DFT results

[r²SCAN] Sn on Ga's site near the interface of amorphous Al2O3 on amorphous InGa3Zn2O8, 0.7 Å into the amorphous InGa3Zn2O8 from interface 1, at a site bonded to 4 O, Fermi level at the VBM of amorphous InGa3Zn2O8, against grey Sn and α-Ga (remark: one site in one model; includes a wider rearrangement of the stack; not converged with the cell's size; not checked against measurements): formation energy, charge state -1 = 3.20 eV
[HSE06 on r²SCAN geometries] amorphous In-Ga oxide (In:Ga = 1:1), Ga atom (bonded to 4 O at 1.83 to 1.88 Å) (the lower in coupling of 2 such), defect-free, quenched sample 6 (remark: such values missed their lab check; a learned potential made the glass): C_Q(⁷¹Ga) = 22.7 MHz
[r²SCAN] amorphous In-Ga-Zn-O (In:Ga:Zn = 1:3:6), O atom (bonded to 2 In and 1 Ga; 3.10 Å from the defect) at an O vacancy holding two H (charge +2; as one H on metal and a hydroxyl; the missing O was bonded to 2 Ga and 1 Zn; nearest metals Ga at 1.8 Å, Ga at 1.9 Å, Zn at 2.6 Å, Zn at 3.2 Å and Ga at 3.4 Å) (remark: such values missed their lab check; a learned potential made the glass): oxygen-17 quadrupolar coupling C_Q = 3.90 MHz, asymmetry ηQ of the quadrupole coupling tensor = 0.28
[HSE] beta-Ga2O3 (space group C2/m), Cl on O's site next to N on O's site, charge +1, spin 1/2, on the O site with 3 Ga at a mean 1.91 Å and the O site with 3 Ga at a mean 1.87 Å, about C1 symmetry, nucleus: Cl with 3 Ga at 2.28 to 2.41 Å, part of the defect, 3.15 Å from the atom with the most spin: ³⁵Cl quadrupole coupling constant = -14.7 MHz, asymmetry of the EFG tensor = 0.84, net spin within the atom's Voronoi cell = 0.005 electrons, p-projected spin magnetization within the atom's PAW sphere = 0.004 electrons
[HSE] ZB GaAs, Ga-site Zr, in its lowest form at each charge: relaxation volume in charge state +1 with the Fermi level at the valence band maximum = 14.4 Å³, relaxation volume ΔV_rel of the +1 charge state, Fermi energy at the conduction band edge = 33.1 Å³, dΔE_f/dε for (001) in-plane biaxial strain (positive in tension), q = +1, εF = 0 at the VBM = -74 meV/%, dE^f/dε under [110] uniaxial tension, charge state +1, EF = EV = -36 meV/%
[HSE] Zn on Hf's site near the interface of amorphous HfO2 on amorphous In3GaZn2O8, 2.5 Å into the amorphous HfO2 from interface 2, at a site bonded to 7 O, Fermi level at the VBM of amorphous In3GaZn2O8, against hcp Zn and hcp Hf (remark: one site in one model; includes a wider rearrangement of the stack; a hybrid's energy for a metal is a doubtful reference; not checked against measurements): formation energy, charge state 0 = 9.34 eV
[ωB97M-V//r²SCAN+rVV10] LaF3(0001), reaction La(NH2)* + 2 F* → La vacancy + LaF2(NH2)(g) at a top La atom (originally bonded to 9 F), 1.33 nm² cell (remark: not checked against measurements): energy to desorb the etch product = 6.52 eV
[DD-r²SCAN] InGaZnO4 (space group P2/m), Li on Zn's site next to interstitial F, with its cations ordered, net spin 1 μB at charge -1 and 0 μB at charge -2 (remark: the pair isn't bound at some charges; such values missed their lab check): reorganization energy in charge state -1, from the optimized geometry of charge state -2 = 1.24 eV, Huang–Rhys S of the final charge state -1 after a vertical transition at the geometry of charge state -2 = 39, accepting-mode phonon energy ħΩ for charge state -1, along the -1/-2 configuration coordinate = 28 meV, reorganization energy in charge state -2, from the optimized geometry of charge state -1 = 1.61 eV, Huang–Rhys S of the final charge state -2 after a vertical transition at the geometry of charge state -1 = 47, accepting-mode phonon energy ħΩ for charge state -2, along the -1/-2 configuration coordinate = 31 meV
[r²SCAN+rVV10//rev-vdW-DF2] the reaction O2* → 2 O* on Rh(211) precovered with 1.7 (EtCp) per nm², 1.78 nm² cell (remark: the same calculation in rev-vdW-DF2 missed its lab check on clean surfaces' barriers; the slab's lower magnetic state isn't used; the clean surface's value is doubtful; the clean surface's cell may differ in width): change in transition-state energy from the clean surface, with both energies relative to the gas = -0.22 eV
[transition-state theory on r²SCAN+rVV10] amorphous Si3N4 with 4.3 NH2 and 4.3 NH per nm², etch step (*N)2(*NH)Si(NH2) + HF(g) → (*N)(*NH)SiF(NH2) + *NH (HF breaking the Si-N back bond (to *N), with a neighbouring group of the surface as the proton's relay), at the Si that starts bonded to N at 1.71, N at 1.71, N at 1.81 and N at 1.85 Å, whose 1.85 Å bond breaks, 1.16 nm² cell (remark: this method missed its lab check on barriers; a higher saddle may lie on the way; its edge-sharing tetrahedra may be unusually reactive; one patch of a glass that a learned potential made; one site of one small amorphous model; the saddle covers only a later part of the step; the surface is metastable, as it has a lower form): log10 of the elementary-step rate per free surface site in s⁻¹ from the gas at p = 1 Torr and T = 250 °C = 1.0, log10 of the elementary-step rate per free surface site in s⁻¹ from the gas at p = 1 Torr and T = 600 °C = 1.2, lg k, k in s⁻¹, from an intermediate at 25 °C = -2.2, lg k, k in s⁻¹, from an intermediate at 250 °C = 4.3, lg k, k in s⁻¹, from an intermediate at 600 °C = 7.8
[r²SCAN] NiSi (space group Pnma), As-O pair (As on Si's site and O off-centre on a vacant Ni site), MnP type structure, 96-site supercell, 2.91 Å apart, on lattice sites 2.26 Å apart, sharing no host neighbours, O beside 3 Si: shortest oxygen-silicon distance = 1.75 Å, off-center displacement of O = 1.13 Å
[finite-field PBEsol] (101) surface of α-cristobalite SiO2 with 4.9 Q³ silanols/nm², those unreacted O-H bonds that were held in place (3 per cell) around the step O-H* + HfI4 → O-HfI3* + HI, 1.6 nm² cell (remark: not checked against measurements; the product may have lower forms; each bond is taken as a local mode): total IR absorption intensity of these bonds' stretches in the step's product state (E-field along the surface normal) = 32 km/mol
[r²SCAN on r²SCAN+rVV10 geometries] bare Co(0001), Cl atom (in ClMoO2; bonded to Mo) of the adsorbed product of the step MoO2Cl2 → MoO2Cl* + Cl*, coverage 1.19 per nm² (remark: the product may have lower forms): Bader effective charge of chlorine in the ground state = -0.53 e, Q_Bader of Cl (final state, incl. core-hole charge) = 0.02 e, adsorbate Bader electron gain in the core-hole state (overstates charge transfer) = 0.79
[RPBE on rescaled PBEsol geometries] Ni (space group Fm-3m), free-standing 0.46 nm diameter [110] nanowire, 4 atoms per repeat: highest atom-resolved magnetic moment = 0.88 μ_B, minimum atomic magnetic moment m_min (negative when opposite to the largest moment) = 0.82 μ_B, sum of local magnetic moments per 4-atom cell = 3.40 μ_B
[RPBE on r²SCAN geometries] OsAl intermetallic (space group Pm-3m, no. 221), Ni diffusing by the vacancy mechanism, on Al's site, paired with a vacancy of Al (remark: not checked against measurements; an upper bound; activation energies built on it missed their lab check): migration barrier in all three dimensions = 3.63 eV, E_saddle,max (solute hops) − E_min (solute–vacancy pair) = 1.57 eV
[ωB97X-D3(BJ)] gas-phase reaction between Nb(CH3O)5 and atomic Cl yielding Nb(CH3O)4(HCHO) and HCl by abstraction: partial atomic charge (Hirshfeld) on Nb in product 1 = 1.00 e, distance between the newly bonded Cl and H atoms in the second product = 1.28 Å, Mayer bond order of the new Cl-H bond in the second product = 0.99, Hirshfeld charge on Cl in the second product = -0.13 e
[DD-RSH-CAM] MgZnO2 (magnesium zinc oxide) (space group Pmc21, no. 26), Mg-site Sn, an ordered alloy: nearest-neighbour Sn–O distance, charge state +2 = 1.94 Å, off-center displacement of Sn (charge state +2) = 0.04 Å, nearest-neighbour Sn–O distance, charge state +1 = 2.02 Å, off-center displacement of Sn (charge state +1) = 0.01 Å, nearest-neighbour Sn–O distance, charge state 0 = 2.09 Å, off-center displacement of Sn (charge state 0) = 0.09 Å
[PBEsol ΔSCF on r²SCAN+rVV10 geometries] InP(110) (clean surface), C atom (bonded to O and 2 C, and to P of the surface) of intact adsorbed hexafluoroacetylacetone (enol), coverage 0.68 per nm² (remark: its lab check passed, but had no case like this): C 1s binding energy (referenced to the vacuum level of the adsorbate-free surface, calibrated to one measured line) = 291.79 eV
[HSE] diamond cubic Si (space group Fd-3m), Au on Si's site next to interstitial vanadium (V, which isn't a vacancy), net spin 2 μB at charge +2 and 1 μB at charge +1 (remark: may be a broken-symmetry spin state; such values missed their lab check): 0 K emission peak width (FWHM) for capture of a CBM electron by the +2 charge state = 0.11 eV
[HSE] Ga on As's site near the interface of pseudomorphic Al0.25Ga0.75As on GaAs(001), 0.9 Å into the GaAs from interface 1, at a site bonded to 4 Ga (remark: one site in one model; not converged with the cell's size; this method missed its lab check): vertical charge transition level above the GaAs VBM (charge 0 → -1) = 0.61 eV, relaxation energy after the vertical transition from charge 0 to -1 = 0.23 eV, vertical charge transition level above the GaAs VBM (charge -1 → 0) = 0.21 eV, relaxation energy after the vertical transition from charge -1 to 0 = 0.17 eV, configuration-coordinate difference ΔQ between the 0 and -1 charge states = 2.6 amu^½ Å
[HISS] a Ga vacancy near the interface of HfO2 on GaN(0001), 0.9 Å into the GaN from interface 1, the Ga face, (0001), of GaN against HfO2, at a site bonded to 3 N + 1 O, Fermi level at the VBM of GaN, against α-Ga (remark: one site in one model; the defect moves or rebonds away from this site; includes a wider rearrangement of the stack; not converged with the cell's size; a hybrid's energy for a metal is a doubtful reference; not checked against measurements): formation energy, charge state +4 = -1.33 eV, formation energy, charge state +3 = -0.02 eV, formation energy, charge state +1 = 4.09 eV
[r²SCAN] Na at the Mo(001)/TiN(001) coincidence interface, one solute atom per 0.79 nm², matched at 8:9 surface cells, rotated by 45°, TiN strained by -0.7% and -0.7% (remark: not checked against measurements; an idealized interface, with no sites tried inside the TiN): ΔE_seg^s, bulk Mo substitutional site → TiN fracture surface (negative if segregation is favored) = -2.73 eV
[HSE06 on r²SCAN geometries] amorphous In-Ga-Zn oxide (In:Ga:Zn = 1:3:2), O atom (bonded to 2 In, 1 Ga and 1 Zn; 2.91 Å from the defect) at interstitial H (charge -1; as a hydroxyl; nearest metals Zn at 2.3 Å, Zn at 2.4 Å, Ga at 2.6 Å, In at 2.6 Å and In at 3.0 Å) (remark: such values missed their lab check; a learned potential made the glass; metals trap two of the electrons, and in HSE06 such forms are almost never as stable as charge +1): oxygen-17 quadrupolar coupling C_Q = 2.71 MHz
[r²SCAN] InAl7N8 (indium aluminum nitride) (space group Cm, no. 8), Al-site Pb, an ordered alloy, on the 2a site with 4 N neighbours at a mean 1.91 Å: Bader charge of the Pb atom in charge state +1 = 1.59 e, Bader charge of the Pb atom in charge state 0 = 1.21 e, Bader charge of the Pb atom in charge state -1 = 0.95 e